Computed values

Formula & Space group & Case & Functional & Result \\
\hline
Mo2ReS6 & Cm, No. 8 & -3% biaxial strain parallel to (001) & PBE+D3(BJ) & distance from Mo to its farthest first-shell neighbor 2.401 Å; strain perpendicular to the (001) plane 2.079 % \\
Mo4Se5S3 & Cm & -1% uniaxial strain along [010] & r2SCAN+D3(BJ) & distance from Mo to its farthest first-shell neighbor 2.532 Å; strain averaged over the two transverse directions 0.246 % \\
Mo2CoNiSi8 & P2/m & at 12 GPa & GGA-PBE & distance from Mo to its farthest first-shell neighbor 2.699 Å; (V − V0)/V0 -6.231 % \\
WMo2N3 & Cmc21, No. 36 & - & r²SCAN & distance from Mo to its farthest first-shell neighbor 2.200 Å \\
TiMo3N2 & Imm2, No. 44 & +2% biaxial strain parallel to (001) & GGA-PBE & distance from Mo to its farthest first-shell neighbor 2.181 Å; strain perpendicular to the (001) plane -1.487 % \\
ZrTi2Mo2N5 & C2/m, No. 12 & -1% biaxial strain parallel to (001) & GGA-PBE & distance from Mo to its farthest first-shell neighbor 2.317 Å; strain perpendicular to the (001) plane 0.721 % \\
MoPAs & Cm, No. 8 & under uniaxial strain of +0.8% in the [100] direction & r²SCAN & distance from Mo to its farthest first-shell neighbor 3.245 Å; strain averaged over the two transverse directions -0.162 % \\
Mo2S3 & P21/m, No. 11 & -2.4% biaxial strain parallel to (100) & GGA-PBE & distance from Mo to its farthest first-shell neighbor 2.843 Å; strain perpendicular to the (100) plane 1.679 % \\
WMoTe4 & Pmma, No. 51 & under uniaxial strain of +0.5% in the [001] direction & rVV10 & distance from Mo to its farthest first-shell neighbor 2.772 Å; strain averaged over the two transverse directions -0.113 % \\
WMoO6 & P21/m, No. 11 & +2% biaxial strain parallel to (001) & GGA-PBE & distance from Mo to its farthest first-shell neighbor 1.919 Å; strain perpendicular to the (001) plane -1.621 % \\
WMo3 & C2/m, No. 12 & -1% biaxial strain parallel to (010) & r²SCAN & distance from Mo to its farthest first-shell neighbor 2.743 Å; strain perpendicular to the (010) plane 0.882 % \\
ZrTiMo2Si4 & Pmm2, No. 25 & under uniaxial strain of +2% in the [001] direction & r²SCAN & distance from Mo to its farthest first-shell neighbor 2.589 Å; strain averaged over the two transverse directions -0.550 % \\